Computed values

Crystal; Case; Theory; Remark; Result
GaAs (F-43m) at a substitutional Hf doping level of 3.4×10²⁰ cm⁻³ (Ga-site dopant fraction x = 1.56%); neutral dopants in a periodic supercell, undoped r2SCAN lattice parameters, without SOC; r2SCAN; "not checked against measurements; dopant states pin the Fermi level, so the carrier count is an estimate"; "total magnetization per dopant atom 0.87 Bohr magnetons; magnetic moment of the hafnium atom 0.38 Bohr magnetons; contribution of Hf's neighbours to the magnetic moment -0.03 Bohr magnetons"
Ta-doped Zn2SnO4 (P4122), 12.5% Ta_Zn, 3.1×10²¹ cm⁻³; ordered neutral dopants, site CN = 6 (O neighbors), undoped-host lattice (r2SCAN), site sym. 1, w/o SOC; r2SCAN; "not checked against measurements; its carriers are neither clearly free nor bound"; "total magnetization per dopant atom 0.87 Bohr magnetons; magnetic moment of the tantalum atom 0.59 Bohr magnetons; contribution of Ta's neighbours to the magnetic moment 0.04 Bohr magnetons"